First-principles data

monoclinic GdH2O2Cl [P21/m, monoclinic], hafnium incorporated on the gadolinium sublattice, 1/4 substitution | LDA+U | net spin magnetic moment per cell 21.92 μ_B | max. atomic spin moment m_s 6.919 μ_B
monoclinic MgPbSSe [P2/m, monoclinic] | GGA-PBEsol | cell parameter a 6.911 Å | b lattice parameter 3.991 Å | unit-cell edge length c 7.044 Å | D_calc 6.194 g/cm³ | average distance from each atom to its closest neighbor 2.775 Å | β (conventional cell) 109.1 degrees
hexagonal SrNi2Ge [P63/mmc, hexagonal], neutral vacant nickel site, 32-atom host supercell | HSE06 hybrid DFT | D(E) averaged from about 0.4 eV below to about 0.4 eV above E_F 0.426 states/eV per atom
FeCoPt [I4mm] | PBEsol+SOC | total magnetic moment per atom 1.55 μB per atom
tetragonal cadmium silicon phosphide [I-42d, tetragonal], bromine incorporated on the phosphorus sublattice, 1/16 substitution | HSE06 hybrid DFT | cell parameter a 5.692 Å | unit-cell edge length c 10.71 Å | mean distance between the dopant and its 4 nearest neighbours 2.747 Å | relative change in mean atomic volume 1.955 %
RbScGeBr6 [P312], (11-20) surface, 7.0 Å film | sX-LDA | computed bandgap 3.78 eV
orthorhombic RuCo2PtAl4 [Cmmm, orthorhombic] | r2SCAN meta-GGA | cell parameter a 5.796 Å | b lattice parameter 11.53 Å | unit-cell edge length c 2.996 Å
monoclinic Ti5V3C2N2 [Cm, monoclinic], (0 1 0) slab, film thickness 3.4 Å | HSE06 hybrid DFT | vacuum work function 3.63 eV
triclinic CuI3 [P-1, triclinic], neutral oxygen interstitial defect, 32-atom supercell, Cu-rich conditions | GGA-PBEsol | E_form 0.20 eV
cubic PuPt5 [F-43m, cubic], gold incorporated on the platinum sublattice (6-fold site), 1/20 substitution | r2SCAN meta-GGA (remark: not the ground state) | D(E) averaged from about 0.4 eV below to about 0.4 eV above E_F 0.993 states/eV per atom | spin polarisation near the Fermi level 32.37 % | max. atomic spin moment m_s 4.574 μ_B
orthorhombic Ti3VO8 [Immm, orthorhombic] | WC | D(E) averaged from about 0.4 eV below to about 0.4 eV above E_F 0.278 states/eV per atom | spin polarisation near the Fermi level 90.69 % | max. atomic spin moment m_s 0.879 μ_B
Sr2AgGeSi2 [Fmmm], neutral Sr vacancy (next to 2 Ag, 2 Ge and 8 Si), 24-atom cell, from the pure elements | DFT-LDA (remark: doubtful: it includes the strain energy of another functional's geometry) | E_form 3.94 eV
Rb3O4F [I4/mmm], (100) surface, 8.1 Å film | GGA-PBEsol | computed bandgap 0.00 eV
Sc2In3AlN6 [P31m] | SCAN | computed largest energy gap near the Fermi level 1.764 eV | computed HOMO-LUMO gap 1.764 eV
tetragonal LaAuBi2 [P4/nmm, tetragonal], lutetium incorporated on the lanthanum sublattice, 1/8 substitution | r2SCAN meta-GGA | D(E) averaged from about 0.4 eV below to about 0.4 eV above E_F 0.397 states/eV per atom
tetragonal Mg3Si2 [P43212, tetragonal], (1 0 0) slab, film thickness 5.2 Å | GGA-PBEsol | vacuum work function 3.84 eV
monoclinic Co4NiPtAl6 [C2/m, monoclinic] | DFT-LDA | computed bandgap 0.00 eV
tetragonal Mg3ZnO4 [P4/nmm, tetragonal], (1 0 0) slab, film thickness 4.5 Å | r2SCAN meta-GGA | surface energy γ 2.41 J/m²
L10 NiFe [P4/mmm], Re substituting for Ni, 12.5% Re | r2SCAN meta-GGA (remark: doubtful) | D(E) averaged from about 0.4 eV below to about 0.4 eV above E_F 0.685 states/eV per atom | spin polarisation near the Fermi level -34.46 % | net spin magnetic moment per cell 24.35 μ_B | max. atomic spin moment m_s 2.783 μ_B
monoclinic Au2HgSiSTeSe2 [Cm, monoclinic] | DFT-LDA (remark: doubtful: it includes the strain energy of another functional's geometry) | energy of mixing ΔE_mix (reference states: Au2HgSiSSe3 and Au2HgSiSTe3, both in space group Cm) 1.188 meV atom⁻¹
layered hexagonal MgMoN2, (11-20) slab, film thickness 7.2 Å | MS1 (remark: doubtful: it includes the strain energy of another functional's geometry) | surface energy γ 3.21 J/m²
tetragonal barium zirconate [I4/mcm, tetragonal] | GGA-PBEsol | elastic constant C11 264.4 GPa | elastic constant C12 93.29 GPa | elastic constant C13 94.57 GPa | elastic constant C33 324.0 GPa
hexagonal BaMnCO3F2 [P63/m, hexagonal], strontium incorporated on the barium sublattice, 1/6 substitution | HSE06 hybrid DFT (remark: doubtful: it includes the strain energy of another functional's geometry) | substitution energy E_sub 0.52 eV
monoclinic VPd6CuAu [Cm, monoclinic] | SevenNet-l3i5 (machine-learned potential) | transverse sound velocity v_t of the polycrystalline aggregate 1.982 km s⁻¹ | elastic Debye temperature θ_D 269.1 K
tetragonal GdAu2Si2 [I4/mmm, tetragonal], (1 0 0) slab, film thickness 8.5 Å | HSE12s | vacuum work function 4.40 eV
Ca2BiPO6 [Cmc21] | GGA-PBEsol | Hill-averaged shear modulus G_H 31.62 GPa | E_VRH 82.70 GPa | highest Γ-point phonon frequency of the simulation cell 1009 cm⁻¹ | Voigt-Reuss-Hill Poisson ratio ν_VRH 0.308 | polycrystalline longitudinal sound velocity 4.792 km s⁻¹ | transverse sound velocity v_t of the polycrystalline aggregate 2.526 km s⁻¹
tetragonal K5AuI4 [I4/mmm, tetragonal] | r2SCAN meta-GGA | formation energy per atom -1.50 eV/atom
rhombohedral CrAlF6 [R-3, rhombohedral], cadmium incorporated on the aluminum sublattice, 1/4 substitution | r²SCAN+rVV10 | net spin magnetic moment per cell 11 μ_B | max. atomic spin moment m_s 2.535 μ_B
cubic ScFe4Ga [F-43m, cubic], niobium incorporated on the scandium sublattice, 1/4 substitution | r2SCAN meta-GGA | D(E) averaged from about 0.4 eV below to about 0.4 eV above E_F 0.765 states/eV per atom | spin polarisation near the Fermi level -28.33 % | max. atomic spin moment m_s 2.488 μ_B
orthorhombic Sc5As4Se [Immm, orthorhombic], (0 1 0) slab, film thickness 8.1 Å | HSE06 hybrid DFT (remark: doubtful: it includes the strain energy of another functional's geometry) | surface energy γ 0.69 J/m²
Na3LiCu2As2 [Pm] | GGA-PBEsol | mean Na–neighbor distance (15 nearest neighbors) 3.232 Å | mean Li–neighbor distance (15 nearest neighbors) 3.222 Å
hexagonal Au4CuSn3 [P-6m2, hexagonal] | HISS | D(E) averaged from about 0.4 eV below to about 0.4 eV above E_F 0.323 states/eV per atom